Calculated properties

Q: What does HISS give for sulfur-site carbon (C_{S}) in 2H-WS₂ (total magnetic moment 1 μB for q = -1 and 0 μB for q = -2) (remark: an unsure charge correction; such values missed their lab check)?
A: The Franck–Condon energy E_FC in final charge state -1, from the ground-state geometry of initial charge state -2 is 0.14 eV, the S_HR in charge state -1, from the geometry of charge state -2 is 6.6, the 1D effective phonon energy ħΩ, charge -1, -1/-2 CCD is 21 meV, the Franck–Condon energy E_FC in final charge state -2, from the ground-state geometry of initial charge state -1 is 0.16 eV, the S_HR in charge state -2, from the geometry of charge state -1 is 7.0 and the 1D effective phonon energy ħΩ, charge -2, -1/-2 CCD is 24 meV.

Q: What does HSE give for a nitrogen–germanium defect pair (Nᵢ–Ge_{Ga}) in wurtzite GaN (total magnetic moment 1 μB for q = +1 and 0 μB for q = 0) (remark: such values missed their lab check)?
A: The Franck–Condon energy E_FC in final charge state +1, from the ground-state geometry of initial charge state 0 is 0.81 eV, the S_HR in charge state +1, from the geometry of charge state 0 is 20, the 1D effective phonon energy ħΩ, charge +1, +1/0 CCD is 35 meV, the Franck–Condon energy E_FC in final charge state 0, from the ground-state geometry of initial charge state +1 is 0.79 eV, the S_HR in charge state 0, from the geometry of charge state +1 is 21 and the 1D effective phonon energy ħΩ, charge 0, +1/0 CCD is 34 meV.

Task: estimate the r²SCAN result for Zn on Si's site next to interstitial Na in diamond cubic Si (Fd-3m) (net spin 1 μB at charge 0 and 0 μB at charge -1) (remark: less sure for a partly filled level; depends on the cell's size; such values missed their lab check).
Answer: Franck–Condon energy E_FC in final charge state 0, from the ground-state geometry of initial charge state -1 0.03 eV, S_HR in charge state 0, from the geometry of charge state -1 1.1, 1D effective phonon energy ħΩ, charge 0, 0/-1 CCD 25 meV, Franck–Condon energy E_FC in final charge state -1, from the ground-state geometry of initial charge state 0 0.04 eV, S_HR in charge state -1, from the geometry of charge state 0 1.3 and 1D effective phonon energy ħΩ, charge -1, 0/-1 CCD 29 meV

Task: estimate the HSE result for Se on As's site next to a vacancy of As in zinc-blende GaAs (F-43m) (net spin 0 μB at charge +2 and 1 μB at charge +1) (remark: one charge is never the lowest (negative U); the pair isn't bound at some charges; such values missed their lab check).
Answer: Franck–Condon energy E_FC in final charge state +2, from the ground-state geometry of initial charge state +1 0.57 eV and Franck–Condon energy E_FC in final charge state +1, from the ground-state geometry of initial charge state +2 0.53 eV

Task: estimate the HISS result for titanium-site mercury (Hg_{Ti}) in rutile (TiO₂) (total magnetic moment 0 μB for q = 0 and 1 μB for q = -1, metastable configuration at q = -1) (remark: one charge is never the lowest (negative U); depends on the cell's size; from an extrapolated curve; such values missed their lab check).
Answer: Franck–Condon energy E_FC in final charge state 0, from the ground-state geometry of initial charge state -1 1.12 eV and S_HR in charge state 0, from the geometry of charge state -1 16

Task: estimate the HSE result for zinc-site germanium (Ge_{Zn}) in zinc-blende ZnS (F-43m) (total magnetic moment 1 μB for q = +1 and 0 μB for q = 0) (remark: such values missed their lab check).
Answer: Franck–Condon energy E_FC in final charge state +1, from the ground-state geometry of initial charge state 0 0.60 eV, S_HR in charge state +1, from the geometry of charge state 0 18, 1D effective phonon energy ħΩ, charge +1, +1/0 CCD 31 meV, Franck–Condon energy E_FC in final charge state 0, from the ground-state geometry of initial charge state +1 0.66 eV, S_HR in charge state 0, from the geometry of charge state +1 21 and 1D effective phonon energy ħΩ, charge 0, +1/0 CCD 30 meV

Task: estimate the HSE result for a fluorine–barium defect pair (F_{O}–Ba_{Hf}) in monoclinic HfO₂ (at the O site with 3 Hf neighbors (average distance 2.08 Å), spin moment 1 μB in the 0 charge state and 0 μB in the -1 charge state) (remark: one charge is never the lowest (negative U); such values missed their lab check).
Answer: Franck–Condon energy E_FC in final charge state 0, from the ground-state geometry of initial charge state -1 1.20 eV, S_HR in charge state 0, from the geometry of charge state -1 49, 1D effective phonon energy ħΩ, charge 0, 0/-1 CCD 20 meV, Franck–Condon energy E_FC in final charge state -1, from the ground-state geometry of initial charge state 0 1.63 eV, S_HR in charge state -1, from the geometry of charge state 0 65 and 1D effective phonon energy ħΩ, charge -1, 0/-1 CCD 22 meV

Q: What does DD-r2SCAN give for sulfur on a lattice site (S_{C}) in cubic diamond (C) (total magnetic moment 0 μB for q = +2 and 1 μB for q = +1) (remark: such values missed their lab check)?
A: The Franck–Condon energy E_FC in final charge state +2, from the ground-state geometry of initial charge state +1 is 0.54 eV, the S_HR in charge state +2, from the geometry of charge state +1 is 7.3, the 1D effective phonon energy ħΩ, charge +2, +2/+1 CCD is 74 meV, the Franck–Condon energy E_FC in final charge state +1, from the ground-state geometry of initial charge state +2 is 0.43 eV, the S_HR in charge state +1, from the geometry of charge state +2 is 6.6 and the 1D effective phonon energy ħΩ, charge +1, +2/+1 CCD is 65 meV.

Q: What does r²SCAN give for a vacancy–germanium defect pair (V_{O}–Ge_{Si}) in α-quartz SiO₂ (total magnetic moment 1 μB for q = -1 and 0 μB for q = -2) (remark: the same atoms are lower as another defect; such values missed their lab check)?
A: The Franck–Condon energy E_FC in final charge state -1, from the ground-state geometry of initial charge state -2 is 1.38 eV, the S_HR in charge state -1, from the geometry of charge state -2 is 48, the 1D effective phonon energy ħΩ, charge -1, -1/-2 CCD is 23 meV, the Franck–Condon energy E_FC in final charge state -2, from the ground-state geometry of initial charge state -1 is 1.35 eV, the S_HR in charge state -2, from the geometry of charge state -1 is 42 and the 1D effective phonon energy ħΩ, charge -2, -1/-2 CCD is 26 meV.

Task: estimate the HSE result for zirconium-site titanium (Ti_{Zr}) in monoclinic ZrO₂ (P2₁/c) (total magnetic moment 1 μB for q = +1 and 0 μB for q = 0) (remark: the same atoms are lower as another defect; from an extrapolated curve; such values missed their lab check).
Answer: Franck–Condon energy E_FC in final charge state +1, from the ground-state geometry of initial charge state 0 1.14 eV and S_HR in charge state +1, from the geometry of charge state 0 28

Q: What does HISS give for aluminum-site lithium (Li_{Al}) in α-Al₂O₃ (total magnetic moment 0 μB for q = 0 and 1 μB for q = -1) (remark: from an extrapolated curve; such values missed their lab check)?
A: The Franck–Condon energy E_FC in final charge state 0, from the ground-state geometry of initial charge state -1 is 3.09 eV.

Q: What does DD-r2SCAN give for a carbon–chlorine defect pair (Cᵢ–Cl_{C}) in 4H-SiC (P6₃mc) (at the h site of C, total magnetic moment 0 μ_B for q = +1 and 1 μ_B for q = 0, metastable configuration for q = +1) (remark: it has rearranged away from the named sites; such values missed their lab check)?
A: The Franck–Condon energy E_FC in final charge state +1, from the ground-state geometry of initial charge state 0 is 0.53 eV, the S_HR in charge state +1, from the geometry of charge state 0 is 8.2, the 1D effective phonon energy ħΩ, charge +1, +1/0 CCD is 59 meV, the Franck–Condon energy E_FC in final charge state 0, from the ground-state geometry of initial charge state +1 is 0.53 eV, the S_HR in charge state 0, from the geometry of charge state +1 is 8.0 and the 1D effective phonon energy ħΩ, charge 0, +1/0 CCD is 62 meV.